Simulation summary

amorphous SnO2, one He atom by transition-state theory on r2SCAN+rVV10 (remark: not checked against measurements; a learned potential made the glass; uncertain by an order of magnitude or more; a real film may be far more permeable) => log10 of the permeability in mol/(m s Pa) (dilute gas, 25 °C, median over 5 cells) -42.3, log10 of the permeability in mol/(m s Pa) (dilute gas, 200 °C, median over 5 cells) -31.5, log10 of the permeability in mol/(m s Pa) (dilute gas, 400 °C, median over 5 cells) -26.1
glassy ZrSiO$_4$, one H2 molecule, at one cell's bottleneck, in a ring of 2 Zr, 3 Si and 5 O atoms, centred 1.96 Å from the nearest atom of the undisturbed glass, closest contact H to O 2.12 Å by transition-state theory on r2SCAN+rVV10 (remark: not checked against measurements; a learned potential made the glass; uncertain by an order of magnitude or more; a real film may be far more permeable) => log10 of the permeability in mol/(m s Pa) (that cell's, dilute gas, 25 °C) -29.9, log10 of the permeability in mol/(m s Pa) (that cell's, dilute gas, 200 °C) -23.9, log10 of the permeability in mol/(m s Pa) (that cell's, dilute gas, 400 °C) -20.9, log10 of the permeability in mol/(m s Pa) (that cell's, dilute gas, 900 °C) -17.7
glassy GeS$_2$, one HCl molecule by transition-state theory on rev-vdW-DF2 on r2SCAN+rVV10 geometries (remark: not checked against measurements; a learned potential made the glass; may hold only below about 10^4 Pa; for the intact gas, which may also react with the glass; may be too low, as a cell with no path isn't counted; uncertain by an order of magnitude or more; a real film may be far more permeable; in some cells the top is approximate, as no saddle converged) => log10 of the permeability in mol/(m s Pa) (dilute gas, 25 °C, median over 4 cells) -22.3
glassy TiSi$_2$O$_6$, one Ne atom by transition-state theory on r2SCAN on r2SCAN+rVV10 geometries (remark: not checked against measurements; a learned potential made the glass; uncertain by an order of magnitude or more; a real film may be far more permeable) => log10 of the permeability in mol/(m s Pa) (dilute gas, 25 °C, median over 5 cells) -22.0, log10 of the permeability in mol/(m s Pa) (dilute gas, 200 °C, median over 5 cells) -18.9, log10 of the permeability in mol/(m s Pa) (dilute gas, 400 °C, median over 5 cells) -17.4, log10 of the permeability in mol/(m s Pa) (dilute gas, 900 °C, median over 5 cells) -15.7
amorphous As2Se3, one H2O molecule, at one cell's bottleneck, centred 2.18 Å from the nearest atom of the undisturbed glass, closest contact H to Se 2.22 Å by transition-state theory on r2SCAN+rVV10 (remark: not checked against measurements; a learned potential made the glass; may hold only below about 10^3 Pa; a lower path may be missing; uncertain by an order of magnitude or more; a real film may be far more permeable) => log10 of the permeability in mol/(m s Pa) (that cell's, dilute gas, 25 °C) -20.7
glassy In$_2$O$_3$, one H2 molecule, at one cell's bottleneck, in a ring of 3 In and 3 O atoms, centred 1.84 Å from the nearest atom of the undisturbed glass, closest contact H to O 1.87 Å by transition-state theory on r2SCAN+rVV10 (remark: not checked against measurements; a learned potential made the glass; for the intact gas, which may also react with the glass; a lower path may be missing; uncertain by an order of magnitude or more; a real film may be far more permeable) => log10 of the permeability in mol/(m s Pa) (that cell's, dilute gas, 25 °C) -51.9, log10 of the permeability in mol/(m s Pa) (that cell's, dilute gas, 200 °C) -37.8, log10 of the permeability in mol/(m s Pa) (that cell's, dilute gas, 400 °C) -30.7